Calculated properties

PBEsol predicts that tin carbide (SnC) (P2$_{1}$/m) (under an applied pressure of 2.5 GPa) has a DOS near E$_{F}$ (about ±0.2 eV) of 0.312 states/eV per atom.